Simulation summary

| crystal | space group | system | method | remark | result |
|---|---|---|---|---|---|
| Ti5N2 | C2/c | (21-1) surface | DFT (r2SCAN) | - | work function φ 3.21 eV |
| Ia-3 In2O3(100) deposited on P-421m AgYTe2(001) | - | - | r2SCAN+rVV10 | - | separation work 1.62 J m-2; closest atomic contact across the interface 2.05 Å; potential step due to the interface dipole 0.152 eV |
| P6/mmm TaB2(10-11) deposited on P63/mmc NiAs(10-11), fit 4 | - | - | r2SCAN+rVV10 | - | separation work 2.50 J m-2; closest atomic contact across the interface 1.96 Å; work function difference (TaB2 minus NiAs) -0.393 eV |
| P63/mmc Zr(10-11) on P63/mmc Al5C3N(0001), fit 2 | - | - | r2SCAN+rVV10 | - | closest atomic contact across the interface 2.40 Å; potential step due to the interface dipole 0.438 eV |
| P63/mmc MoTe2(0001) with a P-3m1 Hf2N2S(01-11) overlayer, fit 2 | - | - | r2SCAN+rVV10 with HSE06 band edges | - | valence band step from MoTe2 to Hf2N2S -0.306 eV; conduction band step from MoTe2 to Hf2N2S 0.235 eV |
| Fm-3m YH2(110) deposited on Pnma Ni2Ge(100), fit 3 | - | - | r2SCAN+rVV10 | - | separation work 2.42 J m-2; closest atomic contact across the interface 1.57 Å; work function difference (YH2 minus Ni2Ge) -3.00 eV |
| SnS2/WTeSe van der Waals heterostructure | - | - | r2SCAN+rVV10 with HSE06 band edges | this method failed a lab check: barrier for holes | valence band step from SnS2 to WTeSe 1.95 eV |
| Hf(0001)/Hf-terminated SrHfO3(101) | - | - | r2SCAN+rVV10 with HSE06 band edges | - | φ_Bn 1.76 eV |
| P63mc AlN(11-20) with a P2/c InNbO4(010) overlayer | - | - | r2SCAN+rVV10 with HSE06 band edges | - | valence band step from AlN to InNbO4 -0.980 eV; conduction band step from AlN to InNbO4 -1.75 eV |
| R32 Ni3Se2(10-11) deposited on P4/nmm AgLaOS(102) | - | - | r2SCAN+rVV10 | - | closest atomic contact across the interface 1.96 Å; potential step due to the interface dipole 0.647 eV |
| β-Al0.25In0.25Ga1.5O3/β-AlIn0.25Ga0.75O3 on β-Al0.25In0.25Ga1.5O3(−201) | - | - | a dielectric-dependent hybrid with spin–orbit coupling | - | conduction band step from β-Al0.25In0.25Ga1.5O3 to β-AlIn0.25Ga0.75O3 0.496 eV; calculated band gap of β-Al0.25In0.25Ga1.5O3 4.95 eV; calculated band gap of β-AlIn0.25Ga0.75O3 5.64 eV |
| F-43m BN(110) with a P-4m2 InGaAs2(100) [zincblende (110)] overlayer | - | - | r2SCAN+rVV10 with HSE06 band edges | - | valence band step from BN to InGaAs2 3.11 eV; conduction band step from BN to InGaAs2 -2.13 eV |
| Hf3Si2/InP(110) Schottky junction | - | - | r2SCAN with HSE06 band edges | this method failed a lab check: a barrier's change between two contacts on one III–V crystal; this method failed a lab check: a barrier's change between two nitrides or other such compounds on Si or Ge | φ_Bn 0.321 eV; φ_Bp 1.02 eV |
| P213 RuSi(110) on F-43m GaN(110) | - | - | r2SCAN+rVV10 | - | separation work 2.81 J m-2; closest atomic contact across the interface 1.74 Å; potential step due to the interface dipole 0.803 eV |
| Cmcm ZrSi2(021)/F-43m ZnSe(110) | - | - | r2SCAN+rVV10 with HSE06 band edges | this method failed a lab check: a barrier's change between two metals on one substrate | φ_Bn 0.558 eV; φ_Bp 1.78 eV |
| IrZr electrode on ZrO2 | - | - | r2SCAN with HSE06 band edges | a learned potential made the glass; doubtful | φ_Bp 4.05 eV |
| stack with a mixed oxide of gadolinium (50%) and yttrium (50%) between amorphous SiO2 and amorphous HfO2 | - | - | DFT (r2SCAN) | a learned potential made the glass | ΔV_th -0.500 V; increase in stack thickness 2.61 Å; (E − E_crystalline oxide) per cation -0.080 eV |
| Pm-3m ScPt(111)/Pmc21 AlInN2(100) [wurtzite (11-20)], fit 2 | - | - | r2SCAN+rVV10 with HSE06 band edges | this method failed a lab check: a barrier's change between two metals on one substrate | φ_Bn 0.739 eV; φ_Bp 1.78 eV |
| CaLaAg4 | Imm2 | - | DFT (r2SCAN) | - | ρ 7.11 g/cm^3; formation energy with respect to competing phases 0 meV/atom; cohesive energy of the solid 3.21 eV atom⁻¹; DOS at the Fermi level 0.57 per eV per atom |
| NaNi4Zn8(111) | I4/mmm | no spin | DFT (r2SCAN) | - | surface energy σ 1.33 J m-2 |
| W3Mg electrode on Al2O3 | - | - | DFT (r2SCAN) | a learned potential made the glass | vacuum work function of the separated metal slab 3.47 eV; work of adhesion W_ad for rigid separation 1.99 J m-2 |
| Fm-3m Ag(111) on R-3m RbNdSe2(10-14), fit 2 | - | - | r2SCAN+rVV10 | this method failed a lab check: work of separation | separation work 0.721 J m-2 |
| Pm-3m ScPt3(100) deposited on Cmcm HfSi2(010), fit 4 | - | - | r2SCAN+rVV10 | - | separation work 4.56 J m-2; closest atomic contact across the interface 2.51 Å; work function difference (ScPt3 minus HfSi2) 1.05 eV |
| TaNiSi | Pnma | - | r2SCAN, for its lowest face | - | surface energy 2.40 J m-2; electron work function 4.63 eV |